r²SCAN+U predicts that tetragonal BaMo4O8(PO4)2 [I-42m, tetragonal] has a lowest optical vibration of 66 cm⁻¹, a highest vibration at Γ, with the longitudinal shift of 1081 cm⁻¹ and a width of negative permittivity between 770 and 1250 cm⁻¹ of 87.6 cm⁻¹.
DFT (r2SCAN) predicts that rhombohedral Ca2Au6Si3 [R-3c, rhombohedral] has a lowest optical vibration of 31 cm⁻¹, a highest vibration at Γ, without the longitudinal shift of 336 cm⁻¹ and a frequency of Ca in step with its own copies of 150.1 cm⁻¹.
DFT (r2SCAN) gives LaZr9O20 [P1] a lowest optical vibration of 90 cm⁻¹.
r²SCAN+U predicts that sarcopside-type ferrous phosphate has a lowest optical vibration of 79 cm⁻¹.
r²SCAN+rVV10 predicts that orthorhombic Ra2MgO3 [Immm, orthorhombic] has a lowest optical vibration of -84 cm⁻¹ and a highest vibration at Γ, with the longitudinal shift of 562 cm⁻¹.
r²SCAN+D4 predicts that monoclinic silicon diselenide [P2_1/c, monoclinic] has a lowest optical vibration of 27 cm⁻¹, a highest vibration at Γ, with the longitudinal shift of 496 cm⁻¹, a total width of the hyperbolic ranges of 93.8 cm⁻¹ and a lowest polar vibration of 374 cm⁻¹.
r²SCAN+rVV10 predicts that orthorhombic Dy3GaO6 [Cmc2_1, orthorhombic] has a lowest optical vibration of 76 cm⁻¹, a highest vibration at Γ, with the longitudinal shift of 690 cm⁻¹, a total width of the hyperbolic ranges of 275 cm⁻¹ and a lowest polar vibration of 115 cm⁻¹.
r²SCAN+U predicts that orthorhombic Ca3FeSi2O8 [Pmc2_1, orthorhombic] has a lowest optical vibration of 47 cm⁻¹.
DFT (r2SCAN) predicts that monoclinic KV3O7 [C2/m, monoclinic] has a lowest optical vibration of 86 cm⁻¹.